Computed values

Mg2Hf3Cu (P4/mmm, tetragonal) was studied in DFT-r2SCAN, where its N(E) within ~0.2 eV of E_F equals 1.017 states/eV per atom, its direction-averaged Drude plasma frequency equals 4.461 eV, its ω_p (basal plane) equals 5.258 eV, its unscreened plasma frequency along c equals 2.095 eV, its direction-averaged ρλ equals 10.68 10⁻¹⁶ Ω m² and its basal-plane ρλ equals 7.609 10⁻¹⁶ Ω m².